{"compound": "PdNi3Ge4", "space_group": "No. 6", "method": "revPBE", "volume [Å³/atom]": 15}
{"compound": "aluminum orthotantalate (AlTaO4)", "space_group": "No. 115", "system": "at 12 gigapascals", "method": "r2SCANh", "computed smallest direct gap [eV]": 4.392}
{"compound": "Rb3KMn2F12", "space_group": "P-4m2", "method": "PBE+U", "lattice constant a [Å]": 6.100, "lattice constant c [Å]": 8.621}
{"compound": "HfTiV2O8", "space_group": "No. 8", "method": "PBEsol", "lattice constant a [Å]": 10.55, "lattice constant b [Å]": 3.855, "lattice constant c [Å]": 7.475, "density [g/cm³]": 5.359, "mean distance to the nearest neighbour [Å]": 1.862, "β of the conventional cell [°]": 111.6}
{"compound": "Nb2W3", "space_group": "No. 69", "method": "PET-MAD-S 1.6 (machine-learned potential)", "volume [Å³/atom]": 17}
{"compound": "zinc tin trioxide (ZnSnO3)", "space_group": "No. 12", "system": "ε_[010] = +1%, uniaxial", "method": "PBEsol", "longest distance from O to its first shell of neighbours [Å]": 2.209, "mean transverse strain [%]": -0.322}
{"compound": "Mo4SSe4Te3", "space_group": "No. 156", "system": "+3% isotropic strain within the (0001) plane", "method": "PET-OMat-S+D3(BJ) (machine-learned potential)", "remark": "without LO-TO splitting", "highest zone-center phonon [cm-1]": 394}
{"compound": "Cr2Te2P", "system": "freestanding sheet", "method": "r2SCAN", "remark": "not the ground state", "work function [eV]": 5.2}